Pd2Si [P-62m], dissolved Cr, rich limits set by the pure elements or spontaneous vacancies, ignoring other compounds | optB86b-vdW on r²SCAN geometries (remark: the same calculation in r2SCAN missed its lab check) | activation energy for Pd-vacancy-mediated diffusion at equilibrium under Pd-rich conditions, referenced to the most stable site: 3.64 eV | equilibrium activation energy Q for diffusion via Pd vacancies in the Si-rich limit, measured from its lowest-energy site: 1.74 eV